First-principles data

wurtzite gallium(III) nitride (P6_3mc), Li–Fe defect pair (Li_i–Fe_Ga), charge +1, spin 5/2, about Cs symmetry, nucleus: Ga with 4 N at 1.94 to 1.95 Å, 3.2 Å from the atom with the most spin, mean of 2 alike by HSE06 hybrid DFT (remark: the isotropic part lacks core polarization) → ⁶⁹Ga A-tensor eigenvalue of least magnitude 4.94 MHz, ⁶⁹Ga principal hyperfine coupling constant (second largest in magnitude) 5.70 MHz, largest-magnitude principal value of the ⁶⁹Ga hyperfine tensor 8.23 MHz
beta-gallia, Mg–Mg defect pair (Mg_Ga–Mg_Ga), charge +1, spin 3/2, on the Ga site with 6 O at a mean 2.00 Å and the Ga site with 6 O at a mean 2.00 Å, about C1 symmetry, nucleus: Ga with 4 O at 1.81 to 1.91 Å, 3.63 Å from the atom with the most spin by HSE06 hybrid DFT (remark: the isotropic part lacks core polarization) → ⁶⁹Ga A-tensor eigenvalue of least magnitude -25.4 MHz, ⁶⁹Ga principal hyperfine coupling constant (second largest in magnitude) -27.1 MHz, largest-magnitude principal value of the ⁶⁹Ga hyperfine tensor -28.2 MHz
zinc-blende gallium(III) arsenide (F-43m), O–Ga defect pair (O_As–Ga_As), charge 0, spin 1/2, about C1 symmetry, nucleus: Ga with 1 Ga at 2.37 Å and 3 As at 2.46 to 2.48 Å, 2.37 Å from the atom with the most spin by HSE06 hybrid DFT (remark: rough, as it's sensitive to the k-mesh; the isotropic part lacks core polarization) → ⁶⁹Ga A-tensor eigenvalue of least magnitude -63.2 MHz, ⁶⁹Ga principal hyperfine coupling constant (second largest in magnitude) -64.7 MHz, largest-magnitude principal value of the ⁶⁹Ga hyperfine tensor -67.1 MHz
indium gallium zinc oxide (P2/m), Re replacing Ga (Re_Ga), Ga and Zn ordered in rows, charge +1, spin 3/2, about C1 symmetry, nucleus: Ga with 4 O at 1.88 to 1.92 Å, 3.18 Å from the atom with the most spin by HSE06 hybrid DFT (remark: the isotropic part lacks core polarization) → ⁶⁹Ga A-tensor eigenvalue of least magnitude 47.8 MHz, ⁶⁹Ga principal hyperfine coupling constant (second largest in magnitude) 48.0 MHz, largest-magnitude principal value of the ⁶⁹Ga hyperfine tensor 52.9 MHz